## InAl₂As₃ (indium aluminum arsenide) (Pmn2₁)
r2SCAN+D3(BJ) results
mean electron mass: 0.15 m_e

## H2AsPZrO6 (P3m1)
r2SCAN+D3(BJ) results
remark: doubtful: two programs disagree under rVV10
mean electron mass: 0.96 m_e